DFT results

* Na2HgTe in Fm-3m, no. 225: rMS-RPBEl calculated Eg^dir 1.141 eV
* GeSi7 in Cm: LC-ωPBE calculated Eg^dir 5.730 eV